Crystal	Symmetry	Case	Method	Remark	Result
BaAg	Pnma	(100) surface, Ag termination above Ba	r²SCAN	-	work function 3.0 eV
MoAl5	P6322	(0001) surface, ending in 3 Al over MoAl2	r²SCAN	-	work function 4.3 eV
lead(II) arsenate	R-3m	(10-14) surface, O termination above 2 O, As and Pb, from the bulk band edges	HSE06	-	electron affinity 3.6 eV
Sr$_{2}$Hf$_{3}$O$_{8}$	C2/m	vacancy on the strontium sublattice (VSr)	r2SCAN with HSE06 band edges	-	transition level above valence band (-1/-2) 1.67 eV; transition level below conduction band (-1/-2) 4.28 eV
SrMo3O6(PO4)2	P21/m	(10-1) surface, ending in O over MoO3	r2SCAN+U	-	surface energy 0.7 J/m²
Zn$_{3}$WN$_{4}$	Pmn2$_{1}$	substitutional carbon on the nitrogen site (CN), Wyckoff position 4b at (0.24, 0.67, 0.62)	r2SCAN with HSE06 band edges	further charges may be stable	unpaired electrons (charge +1) 2; unpaired electrons (charge 0) 1; unpaired electrons (charge -1) 0.00
Nb0.75Zr0.25B2	P6/mmm	random alloy	r²SCAN	-	mixing energy 2.9 meV/atom; interaction parameter 0.046 eV per shared site; density 6.67 g/cm³; volume above Vegard's law -0.2 %
FePd2	I4/mmm	dilute Ta solute	r²SCAN	it replaces Fe	heat of solution at saturation 0.61 eV; change of volume 4.8 Å³ per solute atom; solute moment -0.3 μB
kagome iron monostannide	-	(10-11) surface, half a layer of Fe termination above Sn	r²SCAN	-	tensile surface stress averaged over directions 1.0 N/m
hexagonal lanthana	-	substitutional cobalt on the lanthanum site (CoLa), under the most favorable growth conditions for the defect	r2SCAN with HSE06 band edges	-	formation energy with Fermi level at valence band top (charge -3) 12.65 eV; formation energy with Fermi level at valence band top (charge -4) 17.75 eV
Zr2VMo3	R-3m	(10-11) surface, ending in VMo2 over Zr	r²SCAN	-	work function 4.5 eV
In3(PO4)2	I-43d	-	r²SCAN	-	nearest neighbours (P–O) 1.53 Å; nearest neighbours (In–O) 2.10 Å
La$_{2}$Pd$_{2}$In	P4/mbm	(100) surface, Pd termination above La	r²SCAN	-	work function 3.4 eV
monoclinic hafnia	P2$_{1}$/c	substitutional yttrium on the hafnium site (YHf)	r2SCAN with HSE06 band edges	-	emission width at 300 K (electron capture at charge 0) 0.63 eV
ilmenite-type ZnGeO3	R-3	Ge vacancy	r2SCAN with HSE06 band edges	-	unpaired electrons (charge -3) 1; unpaired electrons (charge -4) 0.00
Cd$_{3}$BeTe$_{4}$	I-42m	vacancy on the beryllium sublattice (VBe)	r2SCAN+rVV10 with HSE06 band edges	-	transition level above valence band (0/-1) 0.39 eV; transition level below conduction band (0/-1) 1.68 eV; transition level above valence band (-1/-2) 0.55 eV; transition level below conduction band (-1/-2) 1.52 eV
Au$_{2}$InGa	P2$_{1}$/m	(10-1) surface, half a layer of Ga termination above Au	r²SCAN	-	work function 4.4 eV
MgZnS$_{2}$	Pmc2$_{1}$	(010) surface, ZnS termination above MgS	r²SCAN	-	surface energy 0.5 J/m²
Mo$_{2}$O$_{4}$(P$_{2}$O$_{7}$)	Pnma	interstitial lithium atom (Li$_{\mathrm{i}}$)	r2SCAN with HSE06 band edges	further charges may be stable	transition level above valence band (+1/0) 3.01 eV; transition level below conduction band (+1/0) 1.21 eV
ZnMoO4	P2/c	(111) surface, ending in O over O, from the bulk band edges	r²SCAN	-	electron affinity 5.3 eV
Gd$_{0.875}$Y$_{0.125}$AlO$_{3}$	Pnma	randomly substituted solid solution	r²SCAN	-	formation energy -3.6 eV per atom
Na$_{2}$Cu$_{2}$Si$_{4}$O$_{11}$	P-1	(010) surface, Na termination above O and Si, from the bulk band edges	HSE06	-	electron affinity 1.9 eV
cubic calcium fluoride	-	substitutional sodium on the calcium site (NaCa)	HSE06	-	net spin moment (charge +1) 2 μB; net spin moment (charge 0) 1 μB; net spin moment (charge -1) 0 μB
YSc$_{2}$In$_{3}$Se$_{6}$	C2/m	vacancy on the scandium sublattice (VSc)	HSE06	-	transition level above valence band (0/-1) 0.00 eV; transition level below conduction band (0/-1) 0.73 eV; transition level above valence band (-1/-2) 0.00 eV; transition level below conduction band (-1/-2) 0.73 eV; transition level above valence band (-2/-3) 0.02 eV; transition level below conduction band (-2/-3) 0.71 eV